crystal & case & functional & remark & result \\
\hline
gas-phase dissociative ionization e⁻ + 4-ClC6H4NH2 → C6H4Cl⁺ (SMILES Clc1cc[c]cc1) + NH2 + 2 e⁻ & parent molecule: 4-chloroaniline & r2SCAN-D4//ωB97X-D3(BJ) & - & thermochemical threshold E$_{th}$(0 K) 12.73 eV \\
the reaction SiCH3* → CH3* + Si* on Si-terminated NiSi2(111) & - & harmonic transition-state theory on r2SCAN+rVV10//rev-vdW-DF2 & the same calculation in rev-vdW-DF2 missed its lab check on barriers & log10(k$_1$/s⁻¹), forward step, T = 200 °C 1.2; log10(k$_1$/s⁻¹), forward step, T = 300 °C 3.2; log10(k$_1$/s⁻¹), forward step, T = 400 °C 4.6; log10(k$_{rev}$/s⁻¹) at 300 °C, per site at unit coverages -0.7 \\